Computed values

Q: What does HISS give for a substitutional gold dopant in Ge (total magnetization (μB): 0 for q = +1, 1 for q = 0) (remark: the spin is unsure; such values missed their lab check)?
A: The vertical PL energy, conduction band electron captured by the defect at q = +1 is 0.86 eV, the vertical electron photoionization energy of the defect in charge state 0 is 1.00 eV, the vertical transition energy for radiative hole capture, initial charge state 0 is 0.06 eV and the vertical photoionisation energy for hole release from charge state +1 is 0.20 eV.

Task: estimate the HSE result for a monovacancy adjacent to interstitial chlorine in Si (total magnetization (μB): 1 for q = +2, 0 for q = +1) (remark: may be a broken-symmetry spin state; such energies were too low in their lab check).
Answer: vertical PL energy, conduction band electron captured by the defect at q = +2 0.90 eV, vertical electron photoionization energy of the defect in charge state +1 1.06 eV, vertical transition energy for radiative hole capture, initial charge state +1 0.08 eV and vertical photoionisation energy for hole release from charge state +2 0.24 eV

Task: estimate the HISS result for a tellurium-on-oxygen substitution in monoclinic ZrO2 in P21/c (O site, CN = 3 (Zr), d_avg = 2.09 Å, M = 0 μB (q = 0), 1 μB (q = -1)) (remark: the host also self-traps holes; such values missed their lab check).
Answer: vertical transition energy for radiative hole capture, initial charge state -1 4.68 eV

Task: estimate the DD-r2SCAN result for a substitutional osmium dopant in diamond (C) (total magnetization (μB): 1 for q = +1, 0 for q = 0) (remark: such values missed their lab check).
Answer: vertical PL energy, conduction band electron captured by the defect at q = +1 5.00 eV, vertical electron photoionization energy of the defect in charge state 0 5.09 eV, vertical transition energy for radiative hole capture, initial charge state 0 0.49 eV and vertical photoionisation energy for hole release from charge state +1 0.59 eV

Task: estimate the DD-r2SCAN result for an arsenic-on-oxygen substitution in beta-Ga2O3 in C2/m (O site type: 3 × Ga at mean 1.91 Å, spin polarization 0 μB at q = +3 and 1 μB at q = +2, metastable minimum used for q = +3) (remark: it has rearranged away from the named sites; a lower electronic state was found; one charge is never the lowest (negative U); the host also self-traps holes; such values missed their lab check).
Answer: vertical transition energy for radiative hole capture, initial charge state +2 1.02 eV and vertical photoionisation energy for hole release from charge state +3 5.14 eV

Q: What does HISS give for a beryllium-on-silicon substitution in α-quartz SiO2 in P3221 (total magnetization (μB): 1 for q = -1, 0 for q = -2) (remark: such values missed their lab check)?
A: The vertical PL energy, conduction band electron captured by the defect at q = -1 is 3.07 eV, the vertical electron photoionization energy of the defect in charge state -2 is 6.25 eV, the vertical transition energy for radiative hole capture, initial charge state -2 is 2.73 eV and the vertical photoionisation energy for hole release from charge state -1 is 5.90 eV.

Q: What does HISS give for gallium on the nitrogen site in GaN (gallium nitride) (total magnetization (μB): 2 for q = 0, 1 for q = -1) (remark: such values missed their lab check)?
A: The vertical PL energy, conduction band electron captured by the defect at q = 0 is 0.42 eV, the vertical electron photoionization energy of the defect in charge state -1 is 1.60 eV, the vertical transition energy for radiative hole capture, initial charge state -1 is 2.46 eV and the vertical photoionisation energy for hole release from charge state 0 is 3.64 eV.

Q: What does HSE give for interstitial iron in beta-Si3N4 (total magnetic moment 2 μB for q = 0 and 3 μB for q = -1, metastable configuration at q = 0) (remark: a lower electronic state was found; such energies were too low in their lab check)?
A: The vertical PL energy, conduction band electron captured by the defect at q = 0 is 2.16 eV, the vertical electron photoionization energy of the defect in charge state -1 is 4.04 eV, the vertical transition energy for radiative hole capture, initial charge state -1 is 1.72 eV and the vertical photoionisation energy for hole release from charge state 0 is 3.60 eV.

Q: What does HSE give for a carbon-on-oxygen substitution in monoclinic HfO2 (O site type: 3 × Hf at mean 2.08 Å, spin polarization 0 μB at q = +4 and 1 μB at q = +3, metastable minimum used for q = +4) (remark: it has rearranged away from the named sites; such energies were too low in their lab check)?
A: The vertical PL energy, conduction band electron captured by the defect at q = +4 is 1.96 eV and the vertical electron photoionization energy of the defect in charge state +3 is 4.68 eV.

Q: What does HSE give for a copper-on-indium substitution in c-In2O3 (In site type: 6 × O at mean 2.19 Å, spin polarization 2 μB at q = 0 and 1 μB at q = -1, metastable minimum used for q = 0) (remark: the host also self-traps holes; such energies were too low in their lab check)?
A: The vertical transition energy for radiative hole capture, initial charge state -1 is 0.55 eV and the vertical photoionisation energy for hole release from charge state 0 is 2.39 eV.

Task: estimate the HISS result for an osmium-on-silicon substitution in 4H-SiC in P63mc (at the k site of Si, total magnetic moment 2 μ_B for q = +2 and 1 μ_B for q = +1) (remark: such values missed their lab check).
Answer: vertical PL energy, conduction band electron captured by the defect at q = +2 2.95 eV, vertical electron photoionization energy of the defect in charge state +1 3.51 eV, vertical transition energy for radiative hole capture, initial charge state +1 0.17 eV and vertical photoionisation energy for hole release from charge state +2 0.74 eV

Q: What does r²SCAN give for an oxygen vacancy defect in hafnon (HfSiO4) (total magnetization (μB): 1 for q = +1, 0 for q = 0) (remark: one charge is never the lowest (negative U); such energies were too low in their lab check)?
A: The vertical PL energy, conduction band electron captured by the defect at q = +1 is 2.33 eV, the vertical electron photoionization energy of the defect in charge state 0 is 5.10 eV, the vertical transition energy for radiative hole capture, initial charge state 0 is 0.90 eV and the vertical photoionisation energy for hole release from charge state +1 is 3.66 eV.